First-principles data

ωB97X-D3(BJ) run on gaseous Cr(CO)4(PMe3)⁻, doublet, anion of: tetracarbonyl(trimethylphosphine)chromium finished: widest C–Cr–P angle = 179 deg